compound; space group; theory; result
AuSn2Se; R-3m; r²SCAN+rVV10; theoretical E_g (with SOC) 0.00 eV
tetragonal Cu15Ga; P4/mmm; r2SCAN; "Fermi-level DOS projected onto Cu 3d orbitals (per eV per Cu atom) 0.11; Fermi-level DOS projected onto Ga 4s orbitals (per eV per Ga atom) 0.11; Fermi-level DOS projected onto Ga 4p orbitals (per eV per Ga atom) 0.50"
orthorhombic Ca2ZnSnO5; Cmc21; r²SCAN shifted to the HSE06 gap; "long-wavelength index of refraction 1.89; high-frequency dielectric constant ε_∞ 3.59; index of refraction at 589 nm 1.93; long-wavelength birefringence 0.032; 589 nm birefringence 0.032; Abbe no. 33"
rhombohedral Zn2Ga6Al3; R-3m; r2SCAN; "3d-projected electron count per Zn site in the occupied bands 10; band center ε_3d − E_F of occupied Zn states -7.89 eV; 4s-projected electron count per Ga site in the occupied bands 1.2; band center ε_4s − E_F of occupied Ga states -5.81 eV; 4p-projected electron count per Ga site in the occupied bands 2.2; band center ε_4p − E_F of occupied Ga states -4.36 eV"
orthorhombic In2HfO5; Pnma; HSE06; "theoretical direct gap E_g^dir 3.17 eV; theoretical E_g (with SOC) 3.12 eV; theoretical minimum direct band gap with spin-orbit coupling 3.16 eV"
Cs2Al2O3F2; C2/m; r2SCAN; "m*_DOS (electrons) 0.43 m_0; conduction-band effective DOS at 300 K 7e+18 cm^-3; splitting between the lowest and second-lowest conduction bands 1.13 eV; hole effective mass 6.1 m_0; valence-band density-of-states effective mass 8.0 m_0; N_v at 300 K 5.7e+20 cm^-3"
tetragonal Ca2Rh4ZnGa3; P-4m2; r2SCAN; "Bader partial charge averaged over Ca sites 1.44 e; Bader partial charge averaged over Rh sites -0.95 e; Bader partial charge averaged over Zn sites 0.19 e; Bader partial charge averaged over Ga sites 0.25 e"
tetragonal La2MgPd4Sb3; P-4m2; r2SCAN; mean atomic volume 22.4 A^3/atom